Computed values

According to ωB97M-V//ωB97X-D3(BJ), the gas-phase ion-pair formation e⁻ + PtBr2(CO) → PtBr(CO)⁺ + Br⁻ + e⁻ (remark: not checked against measurements) has a 0 K thermochemical threshold energy of 8.37 eV.